DFT results

compound; symmetry; case; functional; result; experiment
MgIr2; P63/mmc; -; PBE; "ρ_calc 13.70 g/cm³; energy above the lowest-energy combination of other phases 19 meV/atom; cohesive energy 5.67 eV atom⁻¹; Fermi-level density of states 0.80 per eV per atom"; -
PdCaO₂; #12; -; r2SCAN+rVV10; "ρ_calc 5.72 g/cm³; energy above the lowest-energy combination of other phases 117 meV/atom; cohesive energy 5.00 eV atom⁻¹"; -
Hg3Ga6S11; P1; -; r²SCAN; "ρ_calc 4.90 g/cm³; energy above the lowest-energy combination of other phases 31 meV/atom; cohesive energy 3.19 eV atom⁻¹"; -
Ti2Fe3Ge2; R3m; -; PBE; "ρ_calc 7.18 g/cm³; energy above the lowest-energy combination of other phases 103 meV/atom; cohesive energy 5.08 eV atom⁻¹; Fermi-level density of states 0.81 per eV per atom"; -
BiAuSb; #5; -; r²SCAN; "ρ_calc 10.01 g/cm³; energy above the lowest-energy combination of other phases 28 meV/atom; cohesive energy 2.75 eV atom⁻¹; Fermi-level density of states 0.32 per eV per atom"; -
CrAl₂CoO₆; #146; -; PBE; "ρ_calc 4.78 g/cm³; cohesive energy 5.66 eV atom⁻¹"; -
CrFeO₃; #148; -; r2SCAN+U; ρ_calc 5.21 g/cm³; CrFeO3 (R-3c): density = 5 g/cm³
ZrCsTe₂; #194; -; r²SCAN; "ρ_calc 5.64 g/cm³; energy above the lowest-energy combination of other phases 69 meV/atom; cohesive energy 3.88 eV atom⁻¹; Fermi-level density of states 0.43 per eV per atom"; -
Mg13Ni2Sn2; Immm; -; r²SCAN; "ρ_calc 3.13 g/cm³; cohesive energy 2.31 eV atom⁻¹; Fermi-level density of states 0.379 per eV per atom"; -
Li₄Ga₃H₁₆B; #1; -; r²SCAN; "ρ_calc 1.72 g/cm³; cohesive energy 2.63 eV atom⁻¹"; -
PdTh₆Ge₂; #140; -; r²SCAN; "ρ_calc 11.08 g/cm³; energy above the lowest-energy combination of other phases 50 meV/atom; cohesive energy 5.82 eV atom⁻¹; Fermi-level density of states 1.19 per eV per atom"; -
CrFeLi₂O₄; #13; -; PBE; "ρ_calc 4.42 g/cm³; energy above the lowest-energy combination of other phases 32 meV/atom; cohesive energy 4.89 eV atom⁻¹"; -
TiMnO₄; #109; -; r2SCAN+U; "ρ_calc 4.67 g/cm³; energy above the lowest-energy combination of other phases 22 meV/atom"; -
Cu₄Hf₃Si₄; #71; -; r²SCAN; "ρ_calc 9.38 g/cm³; energy above the lowest-energy combination of other phases 2 meV/atom; cohesive energy 5.38 eV atom⁻¹; Fermi-level density of states 0.40 per eV per atom"; -
CoBiO₃; #87; -; r²SCAN; "ρ_calc 8.35 g/cm³; energy above the lowest-energy combination of other phases 42 meV/atom; cohesive energy 4.37 eV atom⁻¹"; -
Li₂IBr; #122; -; r2SCAN+rVV10; "ρ_calc 3.24 g/cm³; energy above the lowest-energy combination of other phases 15 meV/atom; cohesive energy 3.07 eV atom⁻¹"; -
LaCo2As2; I4/mmm; -; r²SCAN; "ρ_calc 7.82 g/cm³; cohesive energy 4.58 eV atom⁻¹; Fermi-level density of states 0.521 per eV per atom"; -
ZnTh2HfP2N8; P1; -; r²SCAN; "ρ_calc 7.72 g/cm³; cohesive energy 5.81 eV atom⁻¹"; -
FeCaLiF₆; #102; -; r²SCAN; "ρ_calc 3.19 g/cm³; energy above the lowest-energy combination of other phases 39 meV/atom; cohesive energy 4.76 eV atom⁻¹"; -
AuSrLi₂Sb; #107; -; r²SCAN; "ρ_calc 5.79 g/cm³; energy above the lowest-energy combination of other phases 147 meV/atom; cohesive energy 2.93 eV atom⁻¹; Fermi-level density of states 0.34 per eV per atom"; -
Be₂NbScSi₂; #187; nonmagnetic calculation; r²SCAN; "ρ_calc 4.25 g/cm³; cohesive energy 5.12 eV atom⁻¹; Fermi-level density of states 0.14 per eV per atom"; -
IrNiO₄; #65; -; r2SCAN+U; "ρ_calc 8.42 g/cm³; energy above the lowest-energy combination of other phases -8 meV/atom; Fermi-level density of states 0.25 per eV per atom"; -
ScNi₂SbO₆; #146; -; r2SCAN+U; "ρ_calc 5.81 g/cm³; energy above the lowest-energy combination of other phases -3 meV/atom"; -
FeF₂; #12; -; r²SCAN; "ρ_calc 4.46 g/cm³; energy above the lowest-energy combination of other phases 40 meV/atom; cohesive energy 4.47 eV atom⁻¹"; "FeF2 (P42/mnm): cohesive energy = 4.29 eV per atom (heats of formation); FeF2 (rutile, P42/mnm): density = 4.28 g/cm³"
Ga₄V₂Hf; #139; -; r²SCAN; "ρ_calc 8.79 g/cm³; Fermi-level density of states 0.30 per eV per atom"; -
AlLi₂KF₆; #176; -; r²SCAN; "ρ_calc 2.47 g/cm³; energy above the lowest-energy combination of other phases 21 meV/atom; cohesive energy 4.75 eV atom⁻¹"; -
LiMgH₃F₆; #166; -; PBE; "ρ_calc 1.87 g/cm³; energy above the lowest-energy combination of other phases 9 meV/atom; cohesive energy 3.88 eV atom⁻¹"; -
Pb₂Tl₂Te₃; #199; -; r2SCAN+rVV10; "ρ_calc 8.51 g/cm³; energy above the lowest-energy combination of other phases 56 meV/atom; cohesive energy 3.01 eV atom⁻¹"; -
SrBaH₃Cl; #156; -; r2SCAN+rVV10; "ρ_calc 3.95 g/cm³; energy above the lowest-energy combination of other phases 31 meV/atom; cohesive energy 3.35 eV atom⁻¹"; -
IrPSe; #198; -; rev-vdW-DF2; "ρ_calc 10.05 g/cm³; energy above the lowest-energy combination of other phases 15 meV/atom"; density = 10.3 g/cm³ (pyrite type, 298 K, ordered, X-ray density)
Co₂CsH₄; #216; -; r²SCAN; "ρ_calc 3.68 g/cm³; energy above the lowest-energy combination of other phases 332 meV/atom; cohesive energy 2.59 eV atom⁻¹"; -
NiAs-type TiAs; #194; -; r2SCAN+rVV10; "ρ_calc 5.84 g/cm³; energy above the lowest-energy combination of other phases 10 meV/atom; cohesive energy 5.06 eV atom⁻¹; Fermi-level density of states 0.79 per eV per atom"; -